Computed values

Compound; Symmetry; System; Theory; Remark; Result
ordered Mg0.5Hg0.5O(11-23) surface; R-3m; -; r²SCAN+rVV10; perhaps lowered by a distortion; surface energy 0.90 J m⁻²
Tl2(SeO3)3; P2_1/c; -; DD-r²SCANH with spin-orbit coupling; -; calculated E_gap 4.74 eV
BiS2; C2/m; -; vdW-DF3-opt2; -; "crystal density 6.36 g/cc; energy above the convex hull of competing phases 3 meV per atom"
Y2CuS; Cmcm; -; r2SCAN meta-GGA; -; "crystal density 5.27 g/cc; energy above the convex hull of competing phases -13 meV per atom; E_coh 5.05 eV/atom; total density of states (TDOS) at E_F 0.50 per eV per atom"
Ta2GaC MAX phase; P63/mmc; (0001) surface; r2SCAN meta-GGA; -; adsorption energy E_ads of H at the r2SCAN level -1.195 eV
NbRe; Cmmm; dilute Co solute; GGA-PBEsol; -; "enthalpy of solution of Co 0.72 eV; solution energy of Co at the solubility limit 0.90 eV; ΔV per Co atom -2.9 Å³"
Co4Zn; I4/m; -; r2SCAN meta-GGA; -; heat of formation 0.01 eV/atom
Pd2TlIn2; P-3m1; (0001) surface; r2SCAN meta-GGA; on (0001), next to Pd; "dissociation barrier of adsorbed H2S (r2SCAN) 0.26 eV; TS energy for H2S bond scission calculated with the r2SCAN meta-GGA -0.263 eV"
Rh3Tl2S2; R-3m; -; r²SCAN+rVV10, quasi-harmonic to first order; -; "mean linear thermal expansion coefficient at room temperature from r2SCAN 15.0 10⁻⁶/K; r2SCAN Grüneisen parameter γ at room temperature 2.09; (∂P/∂T)_V at room temperature (r2SCAN) 4.40 MPa/K; axial thermal expansivity along a at room temperature from r²SCAN 8.7 10⁻⁶/K; coefficient of thermal expansion α_b in the b direction at room temperature calculated with r2SCAN 8.7 10⁻⁶/K; thermal expansion coefficient along the c axis at room temperature calculated with r2SCAN 27.5 10⁻⁶/K"
SrGe(BO3)2(10-14) surface; R-3; -; r2SCAN meta-GGA; -; surface energy 0.71 J m⁻²
HfNi6Si4; P-6m2; -; r2SCAN meta-GGA; -; "shear modulus μ 84 GPa; E 222 GPa"
ZrS3; P2_1/m; neutral S vacancy (V_{S}), S-rich growth conditions; r²SCAN+rVV10; -; defect formation energy 0.68 eV